Formula, Case, Theory, Remark, Segregation energy from the same sort of site in bulk Al3Sc (negative if bound) (most stable site) [eV]
Ti substituting for Sc at the Σ11 (113)[1-10] symmetric tilt grain boundary of L1₂ Al₃Sc, 0.9 solute atoms per nm², PBEsol, not checked against measurements, -0.18